Computed values

* rhombohedral Ni2PdCu3P6 (space group R-3): AM05 density of states within about 0.4 eV of the Fermi energy 0.368 states/eV per atom
* Ta2Pt3 (space group I4/mmm): PET-OMat-S (machine-learned potential) incompressibility 224 GPa
* C40 chromium disilicide, under uniaxial strain of +3% in the [11-20] direction: MACE-MPA-0 (machine-learned potential) total energy per atom referenced to zero strain 10.04 meV atom⁻¹, σ_uniaxial (tensile > 0) 8.852 GPa
* rhombohedral YMn2In (space group R3m): DFT-PBEsol (remark: doubtful) density of states within about 0.2 eV of the Fermi energy 0.695 states/eV per atom, mean carrier speed at the Fermi energy 2.129 10⁵ m/s, spin polarization around the Fermi energy 29.12 %, maximum local spin moment 2.132 Bohr magnetons
* orthorhombic Pd4Si (space group Cmmm): vdW-DF E_form -0.4 eV/atom
* monoclinic InSe (space group C2/m): PBEsol on HSE06 bands + SOC 300 K electron mobility averaged over x, y and z 176.5 cm²/(V s), 300 K hole mobility μp, avg. over crystal directions 139.5 cm²/(V s); vs experiment: InSe (phase not stated): electron mobility = 900 cm²/(V s) (298 K), hole mobility = 5 cm²/(V s)
* monoclinic SiC3O8 (space group C2): DFT (LDA) conduction-band effective mass 1.42 mₑ
* rhombohedral In2SiS (space group R-3m): DFT-HSE06 lowest Γ-point phonon frequency excluding acoustic modes (imaginary reported as negative) 63.26 cm⁻¹
* Zn6SeSTe4 (space group I222), -0.8% biaxial strain in the (010) plane: r2SCAN+rVV10 computed energy gap 0.9 eV
* orthorhombic ZrTa2C (space group Cmmm), +1% (001) biaxial strain: DFT-r2SCAN a-axis lattice constant 4.883 angstrom, b lattice parameter 8.817 angstrom, cell length c 3.071 angstrom, density ρ 11.68 g cm⁻³, ⟨dNN⟩ 2.218 angstrom, shortest center-to-vertex distance in the C coordination polyhedron 2.143 angstrom
* K2PbSe2O8 (space group R-3m): DFT (LDA) max. Γ phonon freq. (computed cell) 868.5 cm⁻¹
* rhombohedral ZrHgS2 (space group R-3m): PET-OMAD-S (machine-learned potential) mean atomic volume 24 Å³ per atom
* CuNO3 (space group R-3c): mBJ computed lowest direct bandgap 0.705 eV
* Mo2P3 (space group P-6m2), +1.5% biaxial strain in the (0001) plane: DFT-PBEsol density of states within about 0.2 eV of the Fermi energy 0.217 states/eV per atom, total energy per atom referenced to zero strain 5.621 meV atom⁻¹, average of the two in-plane principal stresses (tension taken as positive) 3.826 GPa
* Zr2Pt2GaSb (space group I-42d): GLLB-SC computed energy gap 1.4 eV
* NaLi2P (space group Fm-3m): LMBJ directionally averaged hole effective mass (harmonic mean) 0.498 mₑ